First-principles data

According to HISS, a Si vacancy near the interface of nitrided SiO2 on Si(110) (2.7 Å into the Si from interface 1, at a site bonded to 4 Si) (remark: one site in one model; a nearby site is lower; a lower state of another sort isn't counted; the defect moves or rebonds away from this site; includes a wider rearrangement of the stack; its rebonding leaves an atom further out short of a bond; not converged with the cell's size; the same calculation in HSE06 missed its lab check) has an effective correlation energy U (charge +1) of 0.65 eV and an effective correlation energy U (charge 0) of 1.05 eV.

At the HISS level, N_O defect near the interface between amorphous HfO<sub>2</sub> and the amorphous SiO<sub>2</sub> beneath it (site in the amorphous HfO<sub>2</sub> film, 1.3 Å off interface 1, CN = 3 (Hf)) (remark: one site in one model; includes a wider rearrangement of the stack; not converged with the cell's size; the same calculation in HSE06 missed its lab check) shows an effective correlation energy U (charge +1) of -0.70 eV and an effective correlation energy U (charge 0) of 0.24 eV.

At the TASK level, a Si vacancy near the SiO<sub>2</sub>/4H-SiC interface on the polar faces (model 3) (Si face ((0001)) of 4H-SiC in contact with SiO<sub>2</sub>, interface 1, 0.6 Å in on the 4H-SiC side, 3 C + 1 O neighbours bonded) (remark: one site in one model; the defect moves or rebonds away from this site; includes a wider rearrangement of the stack; the same calculation in HSE06 missed its lab check) shows an effective correlation energy U (charge -1) of -0.40 eV.

At the r2SCAN level, Al<sub>2</sub>O<sub>3</sub>/In<sub>0.5</sub>Ga<sub>0.5</sub>As(110) with Ga_As near the interface (IF 2, lower (110) In<sub>0.5</sub>Ga<sub>0.5</sub>As face against Al<sub>2</sub>O<sub>3</sub>, depth 9.1 Å in In<sub>0.5</sub>Ga<sub>0.5</sub>As, NN: 2 Ga, 2 In) (remark: one site in one model; the same calculation in HSE06 missed its lab check) shows an effective correlation energy U (charge 0) of 0.37 eV and an effective correlation energy U (charge -1) of 0.23 eV.

At the HISS level, Ga vacancy near the interface of coherently strained Al<sub>0.25</sub>Ga<sub>0.75</sub>N on GaN(0001) (interface 1: Ga-polar GaN(0001) against Al<sub>0.25</sub>Ga<sub>0.75</sub>N, site 6.2 Å into GaN with 4 N neighbours) (remark: one site in one model; the defect moves or rebonds away from this site; a broken-symmetry spin state; the same calculation in HSE06 missed its lab check) shows an effective correlation energy U (charge +2) of -1.03 eV and an effective correlation energy U (charge +1) of 1.02 eV.

At the HISS level, near-interface N vacancy in SiO<sub>2</sub>/GaN(1-100) (6.2 Å into the GaN from interface 1, site bonded to 4 Ga) (remark: one site in one model; the same calculation in HSE06 missed its lab check) shows an effective correlation energy U (charge +2) of -0.03 eV, an effective correlation energy U (charge +1) of 2.64 eV and an effective correlation energy U (charge 0) of 0.14 eV.

At the HSE06 level, O_i in a-In-Ga-Zn-O (In:Ga:Zn = 1:3:6) (at the position where it settles into a peroxide moiety at charge 0, one O threefold coordinated by Zn at 1.92, 1.95 and 2.24 Å, the other twofold at 1.98 and 2.10 Å) (remark: a learned potential made the glass; not checked against measurements, and a related check on crystals missed; a single hole may be bound too weakly; one site in one model; includes a lasting rearrangement of the glass) shows an effective correlation energy U of 0.15 eV.

According to HISS, N_O defect near the interface between amorphous Al<sub>2</sub>O<sub>3</sub> and the amorphous InGa<sub>3</sub>Zn<sub>2</sub>O<sub>8</sub> beneath it (a-Al<sub>2</sub>O<sub>3</sub> side, 1.8 Å from interface 1, local coordination 2 Al + 1 Ga) (remark: one site in one model; includes a wider rearrangement of the stack; not converged with the cell's size; the same calculation in HSE06 missed its lab check) has an effective correlation energy U (charge +2) of 0.92 eV.

According to HSE06, V_Ga near the Si<sub>3</sub>N<sub>4</sub>/Al<sub>0.25</sub>Ga<sub>0.75</sub>N interface on the polar faces of Al<sub>0.25</sub>Ga<sub>0.75</sub>N (at 5.8 Å into Al<sub>0.25</sub>Ga<sub>0.75</sub>N off interface 1, the Al<sub>0.25</sub>Ga<sub>0.75</sub>N (0001) metal-polar face bordering Si<sub>3</sub>N<sub>4</sub>, with bonds to 4 N) (remark: one site in one model; this method missed its lab check) has an effective correlation energy U (charge -1) of 0.36 eV and an effective correlation energy U (charge -2) of 0.49 eV.

At the HSE06 level, interstitial oxygen close to the interface of amorphous Al<sub>2</sub>O<sub>3</sub> with the (001) face of In<sub>2</sub>O<sub>3</sub> in the bixbyite structure (0.0 Å into the amorphous Al2O3 from interface 2, bonded to 1 Al + 1 In + 1 O at charge +2, bonded to 4 In at charge -2) (remark: one site in one model; not converged with the cell's size; this method missed its lab check) shows an effective correlation energy U (charge +1) of -0.58 eV.

According to r2SCAN, oxygen interstitial near the heterointerface of an amorphous SiO<sub>2</sub> film on amorphous InGaZnO<sub>4</sub> (5.1 Å into amorphous InGaZnO<sub>4</sub> from interface 1, bonded to 1 O at charge +2 and to 1 Ga + 1 In + 1 Zn at charge 0) (remark: one site in one model; includes a wider rearrangement of the stack; the defect moves or rebonds away from this site; not converged with the cell's size; its depth differs with its charge; the same calculation in HSE06 missed its lab check) has an effective correlation energy U (charge +1) of -0.47 eV.

According to r2SCAN, oxygen interstitial near the heterointerface of an amorphous Al<sub>2</sub>O<sub>3</sub> film on amorphous InGaZnO<sub>4</sub> (site 1.5 Å deep on the a-InGaZnO<sub>4</sub> side of interface 2, coordination 1 Al + 1 O for q = 0, 1 Al + 2 In for q = -2) (remark: one site in one model; includes a wider rearrangement of the stack; not converged with the cell's size; the same calculation in HSE06 missed its lab check) has an effective correlation energy U (charge -1) of -0.13 eV.

According to r2SCAN, an H interstitial near where HfO<sub>2</sub> meets the (110) face of GaAs (5.4 Å into the amorphous HfO2 from interface 1, the upper (110) face of GaAs against HfO2, bonded to 1 O at charge +1, bonded to 2 Hf at charge -1) (remark: one site in one model; the H stays a proton, with its electrons on the stack's own atoms; the same calculation in HSE06 missed its lab check) has an effective correlation energy U (charge 0) of -2.97 eV.

According to TASK, In_P near the interface of pseudomorphic In<sub>0.5</sub>Ga<sub>0.5</sub>As on InP(001) (5.2 Å into the InP from interface 1, site bonded to 4 In) (remark: one site in one model; not converged with the cell's size; the same calculation in HSE06 missed its lab check) has an effective correlation energy U (charge +1) of 0.52 eV.

According to TASK, fluorine interstitial near the heterointerface of an amorphous HfO<sub>2</sub> film on amorphous InGa<sub>3</sub>Zn<sub>2</sub>O<sub>8</sub> (d = 5.4 Å from interface 1 into a-InGa<sub>3</sub>Zn<sub>2</sub>O<sub>8</sub>, bonding: 1 Ga (q = +1), 2 Zn (q = -1)) (remark: one site in one model; includes a wider rearrangement of the stack; involves a charge at which the stack's own anions bond to each other; the defect moves or rebonds away from this site; the same calculation in HSE06 missed its lab check) has an effective correlation energy U (charge 0) of -1.89 eV.

According to TASK, a silicon vacancy (V_Si) in the vicinity of the Si(001)-HfO<sub>2</sub> interface (8.5 Å into the Si from interface 2, the lower (001) face of Si against HfO2, at a site bonded to 4 Si) (remark: one site in one model; a nearby site is lower; a lower state of another sort isn't counted; the same calculation in HSE06 missed its lab check) has an effective correlation energy U (charge +1) of 0.36 eV, an effective correlation energy U (charge 0) of 0.84 eV and an effective correlation energy U (charge -1) of 0.24 eV.

At the r2SCAN level, an O vacancy near an interface of the HfO<sub>2</sub>/SiO<sub>2</sub>/Si(110) stack (in amorphous SiO<sub>2</sub>, 1.2 Å from interface 1 with the upper Si(110) face, site coordinated by 2 Si) (remark: one site in one model; the defect moves or rebonds away from this site; not converged with the cell's size; the same calculation in HSE06 missed its lab check) shows an effective correlation energy U (charge +1) of -1.33 eV and an effective correlation energy U (charge 0) of 2.57 eV.

At the HISS level, an Al vacancy near the interface of SiO<sub>2</sub> on the polar faces of Al<sub>0.25</sub>Ga<sub>0.75</sub>N (0.6 Å into the Al0.25Ga0.75N from interface 1, the metal face, (0001), of Al0.25Ga0.75N against SiO2, at a site bonded to 3 N + 1 O) (remark: one site in one model; includes a wider rearrangement of the stack; the defect moves or rebonds away from this site; not converged with the cell's size; the same calculation in HSE06 missed its lab check) shows an effective correlation energy U (charge +2) of 0.62 eV.

According to TASK, V_O defect in the interface region of Al<sub>2</sub>O<sub>3</sub> on Si(001) (5.3 Å deep in a-Al<sub>2</sub>O<sub>3</sub> on the lower Si(001) face, interface 2, 3 Al neighbours) (remark: one site in one model; includes a wider rearrangement of the stack; not converged with the cell's size; a lower structure may be missing; the same calculation in HSE06 missed its lab check) has an effective correlation energy U (charge +1) of -1.32 eV.

According to TASK, indium interstitial near the heterointerface of an amorphous HfO<sub>2</sub> film on amorphous InGaZn<sub>4</sub>O<sub>7</sub> (site in a-HfO<sub>2</sub> at 0.4 Å from interface no. 1, coordinated by 4 O in the +3 state and by 3 O in the +1 state) (remark: one site in one model; includes a wider rearrangement of the stack; the defect moves or rebonds away from this site; not converged with the cell's size; its depth differs with its charge; the same calculation in HSE06 missed its lab check) has an effective correlation energy U (charge +2) of -1.18 eV.

At the r2SCAN level, interstitial O in amorphous Ga-Zn-O with an Ga/Zn atomic ratio of 1/1 (site that relaxes to a peroxide ion in charge state 0, with one O bonded to two Ga at 1.92 and 1.93 Å and the second O to two Zn at 2.04 and 2.13 Å) (remark: a learned potential made the glass; not checked against measurements, and a related check on crystals missed; a single hole may be bound too weakly; one site in one model; may include the glass's own relaxation; includes a lasting rearrangement of the glass; a lower form of another sort isn't counted; the holes would rather be in the valence band) shows an effective correlation energy U of -0.72 eV.